Computed values

formula & case & theory & remark & standard Gibbs energy change at 25 °C [kJ/mol] \\
\hline
aqueous conversion of [Fe(C2H3N3)(H2O)5]³⁺ (octahedral, sextet, ligand bound by 1 ring N, protonated at ring N) to [Fe(C2H4N3)(OH)(H2O)4]³⁺ (octahedral, sextet, ligand bound by 1 ring N, protonated at ring N ×2) & balanced by liquid water; ligand, in any protonation state: 1,2,4-triazole & ωB97M-V/SMD//B3LYP-D4 with 12 explicit outer waters and a learned potential's vibrations & not checked against measurements; unsure by about 10 kJ/mol & 24.0 \\
the aqueous conversion of [Si(C2O4)2(OH)(H2O)]⁻ (octahedral, singlet, ligand bound by 4 carboxyl O) to [Si(C2O4)2(OH)]⁻ (trigonal bipyramidal, singlet, ligand bound by 4 carboxyl O) & balanced by liquid water; ligand, in any protonation state: oxalate & PBE0-D3(BJ)/SMD//B3LYP-D4 with no outer waters & not checked against measurements & -7.8 \\
aqueous conversion of [Ta(O2)2(OH)3]²⁻ (distorted pentagonal bipyramidal, singlet, ligand bound by 4 O) to [TaO(O2)2(OH)]²⁻ (pentagonal pyramidal, singlet, ligand bound by 4 O) & balanced by liquid water; ligand, in any protonation state: peroxide & LC-ωPBE-D3(BJ)/SMD//B3LYP-D4 with no outer waters & not checked against measurements & 9.8 \\
aqueous conversion of [ZrCl4(H2O)2] (octahedral, singlet) to [ZrCl4(H2O)3] (pentagonal bipyramidal, singlet) & balanced by liquid water & ωB97M-V/SMD//B3LYP-D4 with 12 explicit outer waters and a learned potential's vibrations & not checked against measurements; unsure by about 10 kJ/mol & 5.0 \\
aqueous conversion of [Sb(NO3)(OH)2(H2O)2] (distorted square pyramidal, singlet, ligand bound by 1 O) to [Sb(NO3)(OH)2(H2O)] (seesaw, singlet, ligand bound by 1 O) & balanced by liquid water; ligand, in any protonation state: nitrate & LC-ωPBE-D3(BJ)/SMD//B3LYP-D4 with no outer waters & not checked against measurements & -23.9 \\
aqueous conversion of [Cu(CN)2(H2O)2]⁻ (roughly seesaw, singlet, ligand bound by 2 C) to [Cu(CN)2(H2O)]⁻ (T-shaped, singlet, ligand bound by 2 C) & balanced by liquid water; ligand, in any protonation state: cyanide & PBE0-D3(BJ)/SMD//B3LYP-D4 with no outer waters & not checked against measurements & -13.6 \\
the aqueous conversion of [Pb(NO3)2(H2O)2] (roughly pentagonal pyramidal, singlet, ligand bound by 4 O) to [Pb(NO3)2(H2O)] (square pyramidal, singlet, ligand bound by 4 O) & balanced by liquid water; ligand, in any protonation state: nitrate & LC-ωPBE-D3(BJ)/SMD//B3LYP-D4 with no outer waters & not checked against measurements; a structure keeps a stray imaginary mode & -1.7 \\
the aqueous conversion of [B(HO2)2(OH)2]⁻ (tetrahedral, singlet, ligand bound by 2 O, protonated at O ×2) to [B(HO2)(O2)(OH)]⁻ (tetrahedral, singlet, ligand bound by 3 O, protonated at O) & balanced by liquid water; ligand, in any protonation state: peroxide & PBE0-D3(BJ)/SMD//B3LYP-D4 with no outer waters & not checked against measurements & 19.8 \\
aqueous conversion of [TiOCl3(OH)]²⁻ (distorted square pyramidal, singlet) to [TiOCl3(OH)(H2O)]²⁻ (octahedral, singlet) & balanced by liquid water & PBE0-D3(BJ)/SMD//B3LYP-D4 with no outer waters & not checked against measurements & 10.1 \\
aqueous conversion of [Ge(OH)(H2O)3]⁺ (seesaw, singlet) to [Ge(OH)(H2O)2]⁺ (trigonal pyramidal, singlet) & balanced by liquid water & r²SCAN-D4/SMD//B3LYP-D4 with no outer waters & not checked against measurements & -4.6 \\
aqueous conversion of [La(C4H4O6)(H2O)7]⁺ (capped square antiprismatic, singlet, ligand bound by 2 carboxyl O, protonated at alcohol O ×2) to [La(C4H4O6)(H2O)6]⁺ (dodecahedral, singlet, ligand bound by 2 carboxyl O, protonated at alcohol O ×2) & balanced by liquid water; ligand, in any protonation state: L-tartrate & r²SCAN-D4/SMD//B3LYP-D4 with no outer waters & not checked against measurements & -2.8 \\
aqueous conversion of [In(C3H4N2)(OH)(H2O)4]²⁺ (octahedral, singlet, ligand bound by 1 ring N, protonated at ring N) to [In(C3H4N2)(OH)(H2O)5]²⁺ (pentagonal bipyramidal, singlet, ligand bound by 1 ring N, protonated at ring N) & balanced by liquid water; ligand, in any protonation state: pyrazole & ωB97M-V/SMD//B3LYP-D4 with 12 explicit outer waters and a learned potential's vibrations & not checked against measurements; unsure by about 10 kJ/mol; a structure keeps a stray imaginary mode & 22.0 \\
aqueous conversion of [Ce(O2)(H2O)6]²⁺ (distorted dodecahedral, singlet, ligand bound by 2 O) to [Ce(O2)(H2O)7]²⁺ (tricapped trigonal prismatic, singlet, ligand bound by 2 O) & balanced by liquid water; ligand, in any protonation state: peroxide & PBE0-D3(BJ)/SMD//B3LYP-D4 with no outer waters & not checked against measurements; a structure keeps a stray imaginary mode & 10.4 \\
the aqueous conversion of [Fe(C3H4N2)(H2O)5]²⁺ (octahedral, quintet, ligand bound by 1 ring N, protonated at ring N) to [Fe(C3H4N2)(H2O)6]²⁺ (pentagonal bipyramidal, quintet, ligand bound by 1 ring N, protonated at ring N) & balanced by liquid water; ligand, in any protonation state: imidazole & r²SCAN-D4/SMD//B3LYP-D4 with no outer waters & not checked against measurements & 28.6 \\
aqueous conversion of [Hg(C2O4)(H2O)3] (distorted square pyramidal, singlet, ligand bound by 2 carboxyl O) to [Hg(C2HO4)(OH)(H2O)] (T-shaped, singlet, ligand bound by 1 carboxyl O, protonated at carboxyl O) & balanced by liquid water; ligand, in any protonation state: oxalate & ωB97M-V/SMD//B3LYP-D4 with no outer waters & not checked against measurements & 2.3 \\
aqueous conversion of [Fe(C4H3O6)(H2O)3] (octahedral, sextet, ligand bound by 1 alcohol O and 2 carboxyl O, protonated at alcohol O) to [Fe(C4H4O6)(OH)(H2O)4] (octahedral, sextet, ligand bound by 1 carboxyl O, protonated at alcohol O ×2) & balanced by liquid water; ligand, in any protonation state: L-tartrate & r²SCAN-D4/SMD//B3LYP-D4 with no outer waters & not checked against measurements & 26.1 \\